Computed values

1. PbInS2Br [P21/m, #11]: r²SCAN Eg (r2SCAN, no SOC) 1.79 eV
2. Rb2Na3ReO6 [C2/m, #12]: r²SCAN Eg (r2SCAN, no SOC) 2.57 eV
3. Y2InO4Br [Cmcm, #63]: r²SCAN Eg (r2SCAN, no SOC) 3.81 eV
4. SrNiTeO6 [P312, #149]: r²SCAN Eg (r2SCAN, no SOC) 1.69 eV